* TaCoNiSi3 (No. 160), (11-20) face, 5.8 Å film: MACE-MPA-0 (machine-learned potential) surface energy σ 1.78 J/m^2
* ordered PbSe0.5Te0.5 (No. 141), (100) face, 6.3 Å film: DFT-r2SCAN surface energy σ 0.13 J/m^2
* Mn2Co (No. 141), (001) face, 15.6 Å film: MACE-MPA-0 (machine-learned potential) (remark: not the ground state) surface energy σ 2.34 J/m^2
* Ni6Zn2N (No. 225), (111) face, 16.6 Å film: DFT-PBEsol surface energy σ 1.96 J/m^2
* Pd8Cu2In (No. 12), (100) face, 13.2 Å film: r2SCAN+rVV10 (remark: doubtful: it includes the strain energy of another functional's geometry) surface energy σ 2.09 J/m^2
* Cs2AgNbS4 (No. 70), (010) face, 17.6 Å film: r2SCAN+D3(BJ)+SOC (remark: doubtful: it includes the strain energy of another functional's geometry) surface energy σ 0.29 J/m^2
* Hf2WSi2 (P4/mbm), (100) surface, 16.5 Å film: rVV10 (remark: doubtful: it includes the strain energy of another functional's geometry) surface energy σ 2.64 J/m^2
* Zr2TiN2 (No. 12), (010) face, 4.6 Å film: DFT-HSE06 (remark: doubtful: it includes the strain energy of another functional's geometry) surface energy σ 1.67 J/m^2
* Pt3AuZn2 (No. 123), (110) face, 6.0 Å film: DFT-r2SCAN surface energy σ 1.63 J/m^2
* Sr2Pd2Ag (No. 127), (100) face, 11.1 Å film: DFT (LDA) (remark: doubtful: it includes the strain energy of another functional's geometry) surface energy σ 0.90 J/m^2
* MgGa2GeO6 (No. 15), (010) face, 10.4 Å film: DFT-PBEsol surface energy σ 1.15 J/m^2
* Au2Zn3 (No. 164), (11-20) face, 8.6 Å film: r2SCAN+D3(BJ) surface energy σ 1.22 J/m^2
* ScNiAlN (P4/nmm), (100) surface, 9.9 Å film: DFT-HSE06 (remark: doubtful: it includes the strain energy of another functional's geometry) surface energy σ 1.58 J/m^2
* NbPd7 (I4/mmm), (100) surface, 9.8 Å film: vdW-DF3-opt1 (remark: doubtful: it includes the strain energy of another functional's geometry) surface energy σ 2.16 J/m^2
* Cs2K2OsO4 (No. 12), (010) face, 6.4 Å film: MACE-MPA-0 (machine-learned potential) surface energy σ 0.24 J/m^2
* Fe5Co3PdNi (No. 99), (110) face, 3.8 Å film: DFT-PBEsol surface energy σ 2.45 J/m^2
* Y2ZrN3 (No. 164), (10-10) face, 11.6 Å film: r2SCAN+SOC (remark: doubtful: it includes the strain energy of another functional's geometry) surface energy σ 2.35 J/m^2
* Ta2Nb2Ru (I4/mmm), (110) surface, 4.5 Å film: DFT-PBEsol surface energy σ 2.67 J/m^2
* RbY2TlS4 (P-6m2), (11-20) surface, 6.0 Å film: MACE-MPA-0 (machine-learned potential) surface energy σ 0.66 J/m^2
* VHfTaC3 (No. 107), (110) face, 6.6 Å film: DFT-r2SCAN surface energy σ 1.40 J/m^2
* Au3GeSb (No. 2), (010) face, 12.4 Å film: DFT-PBEsol surface energy σ 0.46 J/m^2
* ordered Sc0.4In0.6N (No. 160), (11-20) face, 7.0 Å film: DFT (LDA) (remark: doubtful: it includes the strain energy of another functional's geometry) surface energy σ 1.66 J/m^2
* ScNbO4 (No. 15), (010) face, 10.5 Å film: DFT-r2SCAN (remark: doubtful: the cells may differ in a second way, such as a distortion that only some of them made, so their differences needn't come from the stated change) surface energy σ 1.07 J/m^2
* Pd2CuAl3 (No. 164), (11-20) face, 4.3 Å film: DFT-PBEsol surface energy σ 1.36 J/m^2
* Rh3Pd (No. 123), (110) face, 7.6 Å film: HISS (remark: doubtful: it includes the strain energy of another functional's geometry) surface energy σ 2.43 J/m^2
* ordered Sr0.5Ca0.5Te2 (No. 125), (100) face, 6.8 Å film: DFT-HSE06 surface energy σ 0.34 J/m^2
* WIr5Al4 (No. 123), (101) face, 11.4 Å film: SG4 (remark: doubtful: it includes the strain energy of another functional's geometry) surface energy σ 3.14 J/m^2
* Bi3InSe6 (No. 11), (010) face, 6.2 Å film: DFT-PBEsol surface energy σ 0.31 J/m^2
* ordered In0.6Al0.4P (No. 8), (010) face, 4.0 Å film: DFT-HSE06 surface energy σ 0.62 J/m^2
* FeNiZn2 (No. 123), (110) face, 5.5 Å film: DFT (LDA) (remark: doubtful: it includes the strain energy of another functional's geometry) surface energy σ 2.56 J/m^2
* ordered Cd0.8Hg0.2S0.8Se0.2 (No. 44), (010) face, 6.3 Å film: DFT-HSE06 surface energy σ 0.37 J/m^2
* Hf3Mn2Ag (No. 123), (110) face, 4.4 Å film: PET-OMat-S (machine-learned potential) surface energy σ 1.67 J/m^2